Compound	Theory	Remark	Closest Ru separation at the diffusion saddle point (lowest-barrier hop) [angstrom]	Vertical distance above the clean surface's outermost atom at the saddle of the minimum-barrier hop [angstrom]	Bader charge at the saddle point of the lowest-barrier hop [e]	Absolute Hirshfeld spin moment of the adatom at the saddle point of the easiest hop [Bohr magnetons]
Ru monomer on Ru(10-10)	DFT (PBEsol)	functionals disagree on its spin	2.28	1.43	-0.05	0.00